1. C-type La<sub>2</sub>O<sub>3</sub>, palladium in an interstitial position (Pd<sub>i</sub>): DD-RSH-CAM (remark: the guest may have taken a host atom's site) Pd–La nearest-neighbour bond length for charge -2 2.68 Å